Relaxed structures from a DFT study of the reaction NH2* → NH* + H* (decomposition of an adsorbed fragment; the group's H moves to a surface C atom that is bonded to its site) at the two atoms of one dimer (C-NH2 and bare C) on otherwise H-covered diamond(001)-2×1

They can include metastable forms and reference structures, such as a clean host or a free molecule. Learned potentials proposed many of the starting structures, and made any amorphous part.

A slab (C112H32N, net moment 1 μB), relaxed in r2SCAN+rVV10 with the first 48 atoms held:
145
Lattice="10.0618 0 0 0 10.0618 0 0 0 20" pbc="T T F"
H 0 2.59 6
H 2.515 2.59 6
H 5.031 2.59 6
H 7.546 2.59 6
H 0 4.957 6
H 2.515 4.957 6
H 5.031 4.957 6
H 7.546 4.957 6
H 0 7.62 6
H 2.515 7.62 6
H 5.031 7.62 6
H 7.546 7.62 6
H 0 9.988 6
H 2.515 9.988 6
H 5.031 9.988 6
H 7.546 9.988 6
C 0 2.973 7.01
C 2.515 2.973 7.01
C 5.031 2.973 7.01
C 7.546 2.973 7.01
C 0 4.573 7.01
C 2.515 4.573 7.01
C 5.031 4.573 7.01
C 7.546 4.573 7.01
C 0 8.004 7.01
C 2.515 8.004 7.01
C 5.031 8.004 7.01
C 7.546 8.004 7.01
C 0 9.604 7.01
C 2.515 9.604 7.01
C 5.031 9.604 7.01
C 7.546 9.604 7.01
C 1.258 0 7.785
C 3.773 0 7.785
C 6.289 0 7.785
C 8.804 0 7.785
C 1.258 2.515 7.785
C 3.773 2.515 7.785
C 6.289 2.515 7.785
C 8.804 2.515 7.785
C 1.258 5.031 7.785
C 3.773 5.031 7.785
C 6.289 5.031 7.785
C 8.804 5.031 7.785
C 1.258 7.546 7.785
C 3.773 7.546 7.785
C 6.289 7.546 7.785
C 8.804 7.546 7.785
C 1.265 1.258 8.623
C 3.765 1.258 8.623
C 6.296 1.258 8.623
C 8.797 1.257 8.622
C 1.265 6.288 8.623
C 3.765 6.288 8.623
C 6.296 6.289 8.622
C 8.797 6.289 8.622
C 1.268 3.773 8.783
C 3.762 3.773 8.783
C 6.298 3.773 8.783
C 8.795 3.773 8.782
C 1.267 8.804 8.782
C 3.764 8.804 8.782
C 6.299 8.804 8.781
C 8.795 8.804 8.782
C 0 1.257 9.497
C 5.031 1.257 9.498
C 0.001 6.289 9.498
C 5.031 6.29 9.497
C 2.515 1.258 9.6
C 7.547 1.257 9.596
C 0 3.773 9.586
C 5.029 3.773 9.587
C 2.515 6.288 9.6
C 7.547 6.289 9.596
C 0 8.804 9.586
C 5.032 8.805 9.584
C 2.516 3.773 9.69
C 7.547 3.773 9.685
C 2.515 8.804 9.686
C 7.547 8.804 9.686
C 0 0.015 10.393
C 5.031 0.014 10.391
C 0 2.5 10.391
C 5.024 2.502 10.394
C 0 5.046 10.392
C 5.026 5.046 10.393
C 0 7.531 10.393
C 5.032 7.533 10.391
C 2.516 0.013 10.573
C 7.547 0.012 10.572
C 2.515 2.504 10.579
C 7.55 2.5 10.569
C 2.515 5.042 10.579
C 7.55 5.045 10.569
C 2.516 7.534 10.572
C 7.547 7.534 10.571
C 1.169 0.015 11.383
C 3.864 0.015 11.38
C 6.2 0.015 11.382
C 8.893 0.014 11.382
C 1.165 2.5 11.384
C 3.862 2.498 11.394
C 6.214 2.5 11.388
C 8.892 2.499 11.378
C 1.166 5.044 11.387
C 3.863 5.049 11.392
C 6.214 5.045 11.387
C 8.892 5.046 11.379
C 1.169 7.532 11.384
C 3.864 7.535 11.379
C 6.201 7.533 11.381
C 8.893 7.532 11.382
C 5.83 3.771 12.095
C 0.81 1.257 12.208
C 4.22 1.252 12.209
C 5.841 1.255 12.211
C 9.249 1.258 12.206
C 0.798 3.771 12.179
C 4.245 3.772 12.217
C 9.238 3.772 12.173
C 0.809 6.289 12.208
C 4.222 6.297 12.205
C 5.844 6.292 12.21
C 9.248 6.288 12.206
C 0.813 8.804 12.18
C 4.218 8.805 12.177
C 5.844 8.805 12.178
C 9.248 8.804 12.179
H 1.248 1.261 13.212
H 3.792 1.261 13.211
H 6.27 1.255 13.217
H 8.811 1.26 13.209
H 1.19 3.757 13.198
H 8.806 3.772 13.178
H 1.241 6.292 13.215
H 3.788 6.314 13.208
H 6.276 6.296 13.215
H 8.811 6.286 13.21
H 1.236 8.805 13.189
H 3.793 8.805 13.185
H 6.267 8.805 13.188
H 8.824 8.804 13.188
N 3.819 3.725 13.61
H 2.933 4.196 13.741
H 4.499 4.202 14.189
